Simulation summary

W2Mo (C2/m) / DFT (r2SCAN) / ε2^inter(3 eV): 24 / ε2^inter(5 eV): 24
C40H28MnN2O6 (P-1) / r2SCAN+rVV10 / V/N: 9.6 Å3/atom
GeSeY (P4/nmm) / DFT (r2SCAN) / number of electrons in occupied 4d states per Y atom: 1.9 / number of electrons in occupied 4s states per Ge atom: 1.5 / occupied Ge 4s band centre relative to EF: -7.92 eV / number of electrons in occupied 4p states per Ge atom: 2.7 / number of electrons in occupied 4p states per Se atom: 4.6 / occupied Se 4p band centre relative to EF: -2.95 eV
SSc2Se (R3m) / DFT (r2SCAN) / unscreened plasma frequency: 1.12 eV / root-mean-square Fermi velocity: 2.71 ×10⁵ m/s / figure of merit ρ0λ: 112 ×10⁻¹⁶ Ω m² / minimum plasma frequency: 0.85 eV / ħω_p (max): 1.24 eV / resistivity scaling figure of merit ρλ for the best axis: 93.0 ×10⁻¹⁶ Ω m²
C2N3Rb (P2_1/c) / r2SCAN shifted to the HSE06 gap / n(0): 1.72 / clamped-ion dielectric permittivity ε(∞): 2.97 / refractive index n (λ = 589 nm): 1.77 / birefringence in the long-wavelength limit: 0.498 / birefringence at a wavelength of 589 nm: 0.559 / Abbe no.: 23
Cl10K4OW2 (I4/mmm) / r2SCAN+U+rVV10 / valence-band separation Ev1 − Ev2 within the VBM spin channel: 0.09 eV
GaI7Te (Pc) / r2SCAN+rVV10 / density of states effective mass for electrons: 5.1 m0 / effective DOS Nc (T = 300 K): 2.9e+20 per cm³ / energy separation between the two lowest conduction bands: 0.00 eV / effective mass (holes): 1.9 m0 / m*_DOS,h: 2.4 m0 / effective density of states at the valence band edge at room temperature: 9.5e+19 per cm³
B5Ni12Zn (Immm) / DFT (r2SCAN) / smallest boron–boron separation d_min: 1.78 Å / Ni–B nearest-neighbor distance: 1.97 Å / Ni–Zn nearest-neighbor distance: 2.40 Å
IrMg2Rh (Cm) / DFT (r2SCAN) / number of electrons in occupied 4d states per Rh atom: 8.7 / occupied Rh 4d band centre relative to EF: -2.52 eV / number of electrons in occupied 5d states per Ir atom: 8.4 / occupied Ir 5d band centre relative to EF: -2.71 eV
B2CoMn2 (P4/mbm) / DFT (r2SCAN) (remark: metallic, and in good metals electrons carry most of the heat) / bulk/shear modulus ratio: 1.38 / P-wave velocity VP: 7.89 km/s / vt: 4.79 km/s / average acoustic velocity: 5.29 km/s / Debye temperature TD: 755 K / lower limit of lattice thermal conductivity: 2.2 W m-1 K-1
ScSe3Y (R3c) / r2SCAN+rVV10 shifted to the HSE06 gap / RI at 589 nm (polarization ⊥ c): 2.97 / index of refraction for c-polarized light (589 nm): 3.00
Ag3Cl8HgNa3 (R-3m) / r2SCAN shifted to the HSE06 gap / n(0): 1.81 / clamped-ion dielectric permittivity ε(∞): 3.29 / refractive index n (λ = 589 nm): 1.85 / birefringence in the long-wavelength limit: 0.010 / birefringence at a wavelength of 589 nm: 0.012 / Abbe no.: 33
Cs2Ag2CaBr6 (C2/m) / r2SCAN+rVV10 / V/N: 35.0 Å3/atom
BrCuF6Rb2 (I4/mmm) / r2SCAN shifted to the HSE06 gap / computed onset energy in excess of the band gap Eg: 0.02 eV / absorption threshold for vertical transitions at α = 10 μm⁻¹: 1.95 eV / η_max of an ideal 0.5 μm thick solar cell (direct transitions only): 21.7 %
AuCa2CoN (P4/mmm) / DFT (r2SCAN) / V/N: 17.9 Å3/atom
CLa5Te4 (I4) / r2SCAN+rVV10 / reflectance at a wavelength of 450 nm: 26 % / reflectance at a wavelength of 550 nm: 24 % / reflectance at a wavelength of 633 nm: 23 % / reflectance at a wavelength of 650 nm: 23 %